We ran r2SCAN meta-GGA on V_As near the Al2O3/GaAs(001) interface (Ga-terminated GaAs) (7.6 Å into the GaAs from interface 1, the upper cation-terminated (001) face of GaAs against Al2O3, site bonded to 4 Ga) (remark: one site in one model; one charge is only metastable; the same calculation in HSE06 missed its lab check) and found that its energy of the +3/+2 transition level relative to the valence-band edge of GaAs is -0.22 eV, its energy of the +3/+1 transition level relative to the valence-band edge of GaAs is -0.36 eV and its energy of the +2/+1 transition level relative to the valence-band edge of GaAs is -0.50 eV.